Simulation summary

## rhombohedral NbW₆Al (R3̄m, #166)
r²SCAN results
computed electronic band gap: 0.00 eV

## monoclinic WV₂SnS₈ (P2/m, #10)
r²SCAN+D3(BJ) results
remark: doubtful
B_0: 38 GPa

## α-magnesium pyrovanadate (P2₁/c, #14)
HSE06 results
minimum first-shell distance around Mg: 2.025 Å
largest Mg–ligand distance in the first coordination shell: 2.184 Å

## rhombohedral YAgO₃ (R3̄c, #167)
r²SCAN results
computed electronic band gap: 0.00 eV

## orthorhombic Fe₅Ni₄Si₃ (Imm2, #44), ordered Imm2 structure with 67% unlike-atom pairs
HSE06 results
computed electronic band gap: 0.00 eV

## tetragonal GdPd₂P₂ (I4/mmm, #139)
GGA-PBEsol results
ρ_calc: 8.862 g cm⁻³
mean nearest-neighbour distance: 2.471 Å
lattice parameter along the a axis: 4.058 Å
cell length c: 9.834 Å
mean distance between the palladium site and the 4 closest atoms: 2.442 Å
measured: a = 4.081, c = 9.858 Å (ThCr2Si2 type, X-ray powder diffraction)

## trigonal Sn₂WMoS₈ (P3m1, #156), [11̄00] axis strained uniaxially by -1.5%
HSE06+D3(BJ) results
remark: doubtful: the step to a band edge, which was taken from another method's bands, may not hold here
computed electronic band gap: 0.19 eV

## Hf₃TiTe₈, nanosheet
rVV10 results
WF: 4.91 eV